| Formula | Space group | System | Theory | Remark | Result |
|---|---|---|---|---|---|
| cubic boron nitride | - | carbon-on-boron substitution paired with a missing boron atom, charge 0, spin 1, about Cs symmetry, nucleus: B with 4 N at 1.51 to 1.58 Å, 1.51 Å from the atom with the most spin | r2SCAN on HSE06 geometries | - | ¹¹B quadrupolar coupling constant CQ -0.56 MHz; N↑ − N↓ in the atom's Voronoi cell -0.009 electrons |
| hafnium silicate | I4₁/amd, No. 141 | boron-on-silicon substitution paired with a fluorine-on-oxygen substitution, charge -1, spin 1/2, about Cs symmetry, nucleus: B with 3 O at 1.44 to 1.46 Å, part of the defect and with the most spin | PBEsol on HSE06 geometries | this charge is never the stable one; the sign means little, as η is near 1 | ¹¹B quadrupolar coupling constant CQ -0.56 MHz |
| 4H-silicon carbide | - | boron-on-carbon substitution paired with a phosphorus-on-carbon substitution, 4H polytype, charge +1, spin 1/2, on the quasi-cubic site of C and the quasi-cubic site of C, about C1 symmetry, nucleus: B with 4 Si at 1.93 to 2.01 Å, part of the defect and with the most spin | HSE06 | - | ¹¹B quadrupolar coupling constant CQ 2.05 MHz; ηQ 0.29; N↑ − N↓ in the atom's Voronoi cell 0.333 electrons; integrated s spin density inside the atomic PAW sphere 0.010 electrons; l = 1 component of the spin population in the atom's PAW sphere 0.190 electrons |